Computed values

At the r²SCAN level, RbCdBr$_3$ (P6$_3$mc) shows an electron effective mass of 0.34 m_e.

According to PBE+D3(BJ), GaSBr (Pmmn) (remark: doubtful) has an electron effective mass of 0.66 m_e.

According to PBE, Al$_3$SbAs$_2$ (P3m1) has an electron effective mass of 0.09 m_e.

At the PBEsol level, HfGe$_2$Si$_3$N$_8$ (Pm) shows an electron effective mass of 0.41 m_e.

According to LDA, CsPbBrCl2 (P4/mmm) (-3% biaxial strain in the (100) plane) has an electron effective mass of 0.20 m_e.

According to mBJ, Sr$_3$HfPb$_2$O$_9$ (Cmmm) has an electron effective mass of 0.25 m_e.

At the LDA level, AlInPAs (R3m) ((11$\bar{2}$0) plane strained biaxially by -0.8%) shows an electron effective mass of 0.09 m_e.

According to AM05, MnGeO3 (R-3) (on the lattice of MnSnO3) has an electron effective mass of 0.23 m_e.

At the rev-vdW-DF2 level, HfSSe (C2/m) (+2.4% shear strain between [010] and [100]) (remark: doubtful) shows an electron effective mass of 0.44 m_e.

According to PBEsol, Al$_6$PAs$_5$ (Cm) (remark: doubtful) has an electron effective mass of 0.31 m_e.

According to vdW-DF2, Ga$_5$P$_3$As$_2$ (R3m) (under uniaxial strain of -4.5% in the [1$\bar{1}$00] direction, other dimensions fixed) has an electron effective mass of 0.17 m_e.

According to PBEsol, Bi$_2$PbSnO$_6$ (Pmm2) has an electron effective mass of 0.57 m_e.

At the PBEsol level, MgSc$_2$HfO$_6$ (P$\bar{3}$m1) shows an electron effective mass of 0.97 m_e.

At the PBE level, Mg2Zn2S3Te (P3m1) shows an electron effective mass of 0.18 m_e.

At the PBE+D3 level, Hg$_3$Zn$_3$S$_5$Se (P3m1) shows an electron effective mass of 0.07 m_e.

At the PBE level, Al$_4$P$_3$As (Amm2) shows an electron effective mass of 0.31 m_e.

According to PBEsol, TiGe$_2$O$_6$ (C2) (remark: doubtful) has an electron effective mass of 1.34 m_e.

At the LDA level, ZrSiC$_2$ (P3m1) (remark: doubtful) shows an electron effective mass of 0.99 m_e.

According to rev-vdW-DF2, ZnSnO$_2$ (P4mm) has an electron effective mass of 0.38 m_e.

At the WC level, anatase TiO$_2$ (I4$_1$/amd) (at a pressure of 9 GPa) shows an electron effective mass of 0.51 m_e. Experimentally, TiO2 (anatase, I41/amd) at ambient pressure has an electron mass of 1 m_e (approximate).

At the PBE level, cinnabar HgTe ((0001) plane strained biaxially by +1%) shows an electron effective mass of 0.50 m_e. Experiment gives unstrained HgTe (phase not stated) an electron mass of 0.031 m_e (4.4 K, interband magnetoabsorption).

At the PBEsol level, wurtzite CdS (P63mc) (+2.4% biaxial strain in the (11-20) plane, other dimensions held) shows an electron effective mass of 0.11 m_e. In experiments on unstrained CdS (hexagonal, P63mc), the electron mass is 0.21 m_e.

At the PBEsol level, Mg$_2$ZrSnO$_6$ (P4/mmm) shows an electron effective mass of 0.27 m_e.

At the PBE+D3(BJ) level, Mo$_4$S$_7$Se (P3m1) (at a pressure of 4 GPa) shows an electron effective mass of 0.54 m_e.

According to r²SCAN, 15R-SiC (R3m) (-1% biaxial strain in the (0001) plane) has an electron effective mass of 0.35 m_e. In the lab, unstrained SiC (15R, R3m) shows an electron mass of 1 m_e.

According to PBE, Ge$_2$SiN$_4$ (Pm) has an electron effective mass of 0.33 m_e.

According to PBE, PbZrS$_3$ (Pnma) ((010) plane strained biaxially by -1.2%) has an electron effective mass of 0.83 m_e.

At the SCAN level, CdSc$_2$O$_4$ (Fd$\bar{3}$m) shows an electron effective mass of 0.37 m_e.

According to rSCAN, La$_5$YO$_9$ (R3) has an electron effective mass of 1.19 m_e.

At the PBE+D4 level, InGa3Te2Se2 (P3m1) shows an electron effective mass of 0.08 m_e.

At the mBJ level, BeCd$_2$ZnSe$_4$ (Pm) ((100) plane strained biaxially by +1.5%) shows an electron effective mass of 0.20 m_e.

At the PW91 level, Al3NP2 (I-4m2) shows an electron effective mass of 0.22 m_e.